Calculated properties

At the LDA level, Ca2Al3Ga5 (space group C222) shows a calculated band gap Eg of 0.00 eV.
At the PBEsol level, Sc8Fe2InGa5 (space group I4/mmm) shows an average volume per atom of 17.6 Å^3/atom.
According to r²SCAN, HfZrN (space group P3m1) has an average volume per atom of 16.0 Å^3/atom.
According to LDA, a neutral Ga-on-P antisite (Ga_P) (next to 3 B) in B3GaN2P2 (space group Cm, no. 8) (32 atoms per supercell, pure elements as reference) (remark: doubtful: it includes the strain energy of another functional's geometry) has a ΔEf of 1.37 eV.